| Formula | Symmetry | Functional | Remark | Result |
|---|---|---|---|---|
| BaSr3Te2Br4 | Pm | rVV10 | - | hole mass (harmonic mean over directions) 0.708 m_e; shear modulus (Hill average) 9.75 GPa; Young's modulus (Hill average) 25.21 GPa; highest zone-centre vibration of the computed cell 150.8 cm⁻¹; energy of mixing from Sr2TeBr2 and Ba2TeBr2 in the R-3m structure 3.450 meV/atom; Poisson's ratio (Hill average) 0.292 |
| HfRu2Ge | Fm-3m | HSE | - | calculated band gap 0.53 eV |
| KSrIrH6 | F-43m | SevenNet-l3i5 (machine-learned potential) | - | volume 13.0 Å³/atom |
| CdHg3ZnSe5 | Imm2 | B3PW91 | - | calculated smallest direct gap 0.743 eV |
| CdLa2VO6 | R-3 | r²SCAN | without LO-TO splitting | highest zone-center phonon 692 cm-1 |
| ZnScGaSe3Te | P1 | GGA-PBEsol | - | lowest optical phonon at the zone centre (negative if imaginary) 51.09 cm⁻¹; mean electronic relative permittivity 7.825; long-wavelength refractive index (mean over directions) 2.797 |
| Zr2AgIn | Cmmm | WC | - | density of states within about 0.4 eV of the Fermi level 0.807 states/eV per atom |
| RaSr2Se3 | P-3m1 | vdW-DF2 | - | bulk modulus 37 GPa |